According to HSE06 on r2SCAN+rVV10 geometries, a freestanding (001)-oriented HfO2 thin film 3 cation layers thick, cut from the ferroelectric orthorhombic Pca2_1 phase (polar axis c, with 2 H2O taken up on each face and 1 × (H⁺ taken off on the positive face and H⁺ added on the negative face) per 26 Å² cell) (remark: not checked against measurements; the bare film is only metastable; sensitive to the arrangement of H) has an IE shift vs. bare film (from bulk Ev, avg. of both faces) of -1.80 eV.
At the one-shot HSE06 on r2SCAN+rVV10 orbitals and geometries level, a free-standing (001) film of 6 cation layers cut from tetragonal (P42/nmc) Hf0.5Zr0.5O2 (indexed on a 3.6 × 3.6 × 5.2 Å cell, Hf and Zr in alternate planes, with 4 H2O taken up on each face per 26 Å² cell) (remark: not checked against measurements; the bare film is only metastable; it may have no barrier to the lower form; some molecules are loosely bound and turn easily; sensitive to the arrangement of H; only metastable) shows an IE shift vs. bare film (from bulk Ev, avg. of both faces) of -0.67 eV.
According to r2SCAN+rVV10, the 6-cation-layer free-standing (001) slab of C2/m θ-Al2O3 (indexed on a 11.8 × 2.9 × 5.6 Å cell, 2×1 cell, with 3 H2O taken up on each face per 34 Å² cell) (remark: not checked against measurements; some molecules are loosely bound and turn easily; sensitive to the arrangement of H) has an IE shift vs. bare film (from bulk Ev, avg. of both faces) of -2.98 eV.
According to one-shot HSE06 on r2SCAN+rVV10 orbitals and geometries, a free-standing 4-cation-layer film of hexagonal P-3m1 La2O3 with (0001) faces (indexed on a 3.9 × 3.9 × 6.1 Å cell, 2×2 cell, with 3 × (O replaced by NH) on each face per 53 Å² cell) (remark: not checked against measurements; sensitive to the arrangement of H) has an IE shift vs. bare film (from bulk Ev, avg. of both faces) of -0.22 eV.